PET-MAD-S 1.6 (machine-learned potential) gives ordered MgSe0.25S0.25Te0.5 (Ama2, No. 40) an E_f of -1.29 eV/atom.
HSE06 predicts that Al2In2NPAs2 (Aem2) (remark: doubtful: it includes the strain energy of another functional's geometry) has an E_f of -0.40 eV/atom.
r²SCAN gives Ca2Sn2SeS3 (I4/mmm) an E_f of -1.41 eV/atom.
HSE06 predicts that HfCuGa2 (Cmcm, No. 63) has an E_f of -0.36 eV/atom.
r²SCAN gives MnOBr (Pmmn) (remark: doubtful: it includes the strain energy of another functional's geometry) an E_f of -1.62 eV/atom.
PET-OMAD-S (machine-learned potential) gives RuCu5Al (R3m, No. 160) an E_f of 0.07 eV/atom.
PET-OMat-S (machine-learned potential) gives Y2Cu2S (P-6m2, No. 187) an E_f of -0.87 eV/atom.
vdW-DF-cx predicts that YFe2Ge2 (I4/mmm, No. 139) (remark: doubtful: it relaxed to a cell whose proportions differ from the given one's by over 8%) has an E_f of -0.53 eV/atom.